Calculated properties

With binary-encounter-Bethe (BEB) theory on G0W0 levels//ωB97X-D3(BJ), we obtain for gaseous GaCl2(OMe) (name: dichloro(methoxo)gallium) (remark: not checked against measurements) a 100 eV total electron ionisation (EI) cross-section of 13.4 Å², a 200 eV total electron ionisation (EI) cross-section of 11.0 Å², a 500 eV total electron ionisation (EI) cross-section of 6.74 Å² and a 1000 eV total electron ionisation (EI) cross-section of 4.20 Å². With binary-encounter-Bethe (BEB) theory on G0W0 levels//ωB97X-D3(BJ), we obtain for gaseous GeH2MeCl (name: chloro(methyl)germane) (remark: not checked against measurements) a 100 eV total electron ionisation (EI) cross-section of 10.3 Å², a 200 eV total electron ionisation (EI) cross-section of 7.82 Å², a 500 eV total electron ionisation (EI) cross-section of 4.42 Å² and a 1000 eV total electron ionisation (EI) cross-section of 2.63 Å². Calculations on gaseous GeMeBr3 (name: tribromo(methyl)germane) with binary-encounter-Bethe (BEB) theory on G0W0 levels//ωB97X-D3(BJ) (remark: not checked against measurements) yield a 100 eV total electron ionisation (EI) cross-section of 17.7 Å², a 200 eV total electron ionisation (EI) cross-section of 13.2 Å², a 500 eV total electron ionisation (EI) cross-section of 7.37 Å² and a 1000 eV total electron ionisation (EI) cross-section of 4.37 Å². With binary-encounter-Bethe (BEB) theory on G0W0 levels//ωB97X-D3(BJ), we obtain for gaseous TaF5(NMe3) (name: pentafluoro(trimethylamine)tantalum) (remark: not checked against measurements) a 100 eV total electron ionisation (EI) cross-section of 19.9 Å², a 200 eV total electron ionisation (EI) cross-section of 17.4 Å², a 500 eV total electron ionisation (EI) cross-section of 11.0 Å² and a 1000 eV total electron ionisation (EI) cross-section of 6.90 Å². With binary-encounter-Bethe (BEB) theory on G0W0 levels//ωB97X-D3(BJ), we obtain for gaseous IrF3(NH2) (name: amidotrifluoroiridium) (remark: not checked against measurements) a 100 eV total electron ionisation (EI) cross-section of 11.6 Å², a 200 eV total electron ionisation (EI) cross-section of 10.2 Å², a 500 eV total electron ionisation (EI) cross-section of 6.55 Å² and a 1000 eV total electron ionisation (EI) cross-section of 4.12 Å².